First-principles data

Cadmium diffusion via vacancies in Ta2N (ditantalum nitride) (#162) (substitutional on the Ta site, paired with a Ta vacancy, chemical potentials limited by the elemental phases or spontaneous vacancy formation, competing compounds neglected) was studied in RPBE on r2SCAN geometries (remark: the same calculation in r2SCAN missed its lab check; diffusion in real samples may be far faster), where its diffusion activation energy at the equilibrium vacancy concentration under Ta-rich conditions equals 5.56 eV and its diffusion activation energy at the equilibrium vacancy concentration under N-rich conditions equals 4.39 eV.
Within RPBE on r2SCAN geometries, iridium diffusion via vacancies in VN (vanadium mononitride) (#187) (substitutional on the N site, paired with a N vacancy, chemical potentials limited by the elemental phases or spontaneous vacancy formation, competing compounds neglected) (remark: the same calculation in r2SCAN missed its lab check; may not be converged with the cell's size; an upper bound; diffusion in real samples may be far faster) is found to have a diffusion activation energy at the equilibrium vacancy concentration under V-rich conditions of 3.08 eV and a diffusion activation energy at the equilibrium vacancy concentration under N-rich conditions of 5.03 eV.
Rhodium diffusion via vacancies in NiSi2 (nickel disilicide) (#225) (substitutional on the Ni site, paired with a Ni vacancy, chemical potentials limited by the elemental phases or spontaneous vacancy formation, competing compounds neglected) was studied in optB86b-vdW on r2SCAN geometries (remark: the same calculation in r2SCAN missed its lab check; an upper bound; diffusion in real samples may be far faster), where its diffusion activation energy at the equilibrium vacancy concentration under Ni-rich conditions equals 5.86 eV and its diffusion activation energy at the equilibrium vacancy concentration under Si-rich conditions equals 4.88 eV.
Magnesium diffusion via vacancies in Ni2Al3 (#164) (Mg_Ni + V_Ni start, lowest-energy pair with Mg on the Al site, rich limits from the elemental phases or spontaneous vacancy formation, competing phases ignored) was studied in PBEsol on r2SCAN geometries (remark: the same calculation in r2SCAN missed its lab check; an upper bound; diffusion in real samples may be far faster), where its diffusion activation energy at the equilibrium vacancy concentration under Ni-rich conditions equals 3.93 eV and its diffusion activation energy at the equilibrium vacancy concentration under Al-rich conditions equals 2.38 eV.
Hf migration by the vacancy mechanism in Zr (P63/mmc) (on Zr's site, paired with a vacancy of Zr) was studied in r2SCAN (remark: this method missed its lab check on differences between solutes), where its activation energy for diffusion including vacancy formation, thermal equilibrium vacancies equals 3.23 eV and its diffusion activation energy at constant vacancy concentration equals 0.94 eV.
Zinc diffusion via vacancies in Ni3Si (trinickel silicide) (#221) (substitutional on the Ni site, paired with a Ni vacancy, chemical potentials limited by the elemental phases or spontaneous vacancy formation, competing compounds neglected) was studied in RPBE on r2SCAN geometries (remark: the same calculation in r2SCAN missed its lab check; an upper bound; diffusion in real samples may be far faster), where its diffusion activation energy at the equilibrium vacancy concentration under Ni-rich conditions equals 2.19 eV and its diffusion activation energy at the equilibrium vacancy concentration under Si-rich conditions equals 1.62 eV.
Sn migration by the vacancy mechanism in NiAl (Pm-3m) (starting from Sn on Ni's site and a vacancy of Ni, whose lowest pair has Sn moved to Al's site, rich limits set by the pure elements or spontaneous vacancies, ignoring other compounds) was studied in r2SCAN (remark: this method missed its lab check; an upper bound; diffusion in real samples may be far faster), where its diffusion activation energy at the equilibrium vacancy concentration under Ni-rich conditions equals 3.02 eV and its diffusion activation energy at the equilibrium vacancy concentration under Al-rich conditions equals 1.96 eV.
Cadmium diffusion via vacancies in TiC (titanium monocarbide) (#225) (substitutional on the Ti site, paired with a Ti vacancy, chemical potentials limited by the elemental phases or spontaneous vacancy formation, competing compounds neglected) was studied in r2SCAN (remark: this method missed its lab check; a lower path may be missing; diffusion in real samples may be far faster), where its diffusion activation energy at the equilibrium vacancy concentration under Ti-rich conditions equals 7.14 eV and its diffusion activation energy at the equilibrium vacancy concentration under C-rich conditions equals 6.34 eV.
Tin diffusion via vacancies in TiSi (titanium monosilicide) (#62) (substituting for Si, with an Si vacancy partner, cell setting b < c < a, rich conditions bounded by the elemental phases or by spontaneous vacancy formation, other compounds neglected) was studied in PBEsol on r2SCAN geometries (remark: the same calculation in r2SCAN missed its lab check; diffusion in real samples may be far faster), where its diffusion activation energy at the equilibrium vacancy concentration under Ti-rich conditions equals 4.22 eV and its diffusion activation energy at the equilibrium vacancy concentration under Si-rich conditions equals 5.93 eV.
Within r2SCAN, zirconium diffusion via vacancies in RhSi (rhodium silicide) (#62) (Rh sublattice, paired with V_Rh, lattice parameters b < a < c, rich limits at the elemental references or the onset of spontaneous vacancy formation, other compounds not considered) (remark: this method missed its lab check; may not be converged with the cell's size; an upper bound; diffusion in real samples may be far faster) is found to have a diffusion activation energy at the equilibrium vacancy concentration under Rh-rich conditions of 5.25 eV and a diffusion activation energy at the equilibrium vacancy concentration under Si-rich conditions of 3.55 eV.
Sodium diffusion via vacancies in RhAl (rhodium aluminide) (#221) (substitutional on the Al site, paired with an Al vacancy, chemical potentials limited by the elemental phases or spontaneous vacancy formation, competing compounds neglected) was studied in r2SCAN (remark: this method missed its lab check; an upper bound; diffusion in real samples may be far faster), where its diffusion activation energy at the equilibrium vacancy concentration under Rh-rich conditions equals 2.34 eV and its diffusion activation energy at the equilibrium vacancy concentration under Al-rich conditions equals 4.12 eV.
Within optB86b-vdW on r2SCAN geometries, Mg migration by the vacancy mechanism in HfN (Fm-3m) (on Hf's site, paired with a vacancy of Hf, rich limits set by the pure elements or spontaneous vacancies, ignoring other compounds) (remark: the same calculation in r2SCAN missed its lab check; diffusion in real samples may be far faster) is found to have a diffusion activation energy at the equilibrium vacancy concentration under Hf-rich conditions of 6.08 eV and a diffusion activation energy at the equilibrium vacancy concentration under N-rich conditions of 4.42 eV.